Simulation summary

According to PBEsol, the (111) surface of cuprite Cu2O (9.8 Å film) has a surface energy γ of 0.90 J/m2.
According to PBE, the (001) surface of Mo2Ti (Fmmm) (19.7 Å film) (remark: doubtful: it includes the strain energy of another functional's geometry) has a surface energy γ of 2.55 J/m2.
According to PBEsol, the (11-20) surface of GaTa2C MAX phase (7.7 Å film) has a surface energy γ of 2.94 J/m2.
According to AM05, the (110) surface of delta-TiH2 (Fm-3m) (13.9 Å film) (remark: doubtful: it includes the strain energy of another functional's geometry) has a surface energy γ of 1.87 J/m2.
At the PBEsol level, the (001) surface of GeSiO4 (P-42_1m) (16.7 Å film) shows a surface energy γ of 2.67 J/m2.
At the PW91 level, the (100) surface of FeB-type HfSi (Pnma) (6.9 Å film) (remark: doubtful: it includes the strain energy of another functional's geometry) shows a surface energy γ of 2.35 J/m2.
According to PBEsol, the (110) surface of SnHfO4 (C2/m) (11.3 Å film) (remark: doubtful: it includes the strain energy of another functional's geometry) has a surface energy γ of 0.95 J/m2.
According to PBEsol, the (110) surface of AlNiRuTa (P4mm) (8.6 Å film) (remark: doubtful: it includes the strain energy of another functional's geometry) has a surface energy γ of 2.16 J/m2.
According to vdW-DF-cx, the (11-20) surface of Ga2AsBi (R3m) (4.2 Å film) (remark: doubtful: it includes the strain energy of another functional's geometry) has a surface energy γ of 0.45 J/m2.
According to PBEsol, the (110) surface of cubic GaSb (17.3 Å film) has a surface energy γ of 0.57 J/m2.
According to PBE, the (001) surface of Cr2WSi6 (C222) (12.8 Å film) (remark: doubtful: it includes the strain energy of another functional's geometry) has a surface energy γ of 1.86 J/m2.
At the SevenNet-0 (machine-learned potential) level, the (001) surface of MnFeGaAs (P21) (14.1 Å film) shows a surface energy γ of 0.89 J/m2.
At the PBEsol level, the (010) surface of Ta2VC3 (Immm) (10.9 Å film) shows a surface energy γ of 1.70 J/m2.
According to PBE+D3(BJ), the (11-20) surface of CuPt-type GaInAs2 (6.2 Å film) (remark: doubtful: it includes the strain energy of another functional's geometry) has a surface energy γ of 0.72 J/m2.
According to r²SCAN, the (0001) surface of Mn3Pt (P63/mmc) (7.9 Å film) (remark: doubtful) has a surface energy γ of 2.74 J/m2.
At the PBEsol level, the (001) surface of tetragonal LaC2 (I4/mmm) (6.5 Å film) shows a surface energy γ of 0.88 J/m2.
According to LDA, the (010) surface of TiHfSi4 (Amm2) (7.2 Å film) (remark: doubtful: it includes the strain energy of another functional's geometry) has a surface energy γ of 2.28 J/m2.
According to CHGNet 0.3.0 (machine-learned potential), the (010) surface of ZnCd3S2Se2 (Cm) (4.2 Å film) has a surface energy γ of 0.16 J/m2.
According to PBEsol, the (11-20) surface of Al2AsBi (P3m1) (6.4 Å film) has a surface energy γ of 0.49 J/m2.
At the optB88-vdW level, the (10-10) surface of alpha-NaS (4.4 Å film) (remark: doubtful: it includes the strain energy of another functional's geometry) shows a surface energy γ of 0.55 J/m2.
At the WC level, the (101) surface of Co2BaAs2 (I4/mmm) (11.1 Å film) (remark: doubtful: it includes the strain energy of another functional's geometry) shows a surface energy γ of 1.17 J/m2.
According to r²SCAN, the (010) surface of VTiHfN3 (Imm2) (8.7 Å film) (remark: doubtful: it includes the strain energy of another functional's geometry) has a surface energy γ of 1.62 J/m2.
According to PBE, the (110) surface of L10 NiFe (P4/mmm) (10.5 Å film) (remark: doubtful: it includes the strain energy of another functional's geometry) has a surface energy γ of 2.37 J/m2.
At the r²SCAN level, the (11-20) surface of ZnMgTe2 (R3m) (8.8 Å film) shows a surface energy γ of 0.33 J/m2.